Compound; Theory; Remark; ΔZPE of reaction [kJ mol⁻¹]
gas-phase oxidative addition Ru(C2H5)Cp(CO) + CH3OH → RuH(C2H5)(CH3O)Cp(CO); ωB97X-D3(BJ); "a species has a lower, rearranged form; the path may end in a higher isomer of the product"; 1.8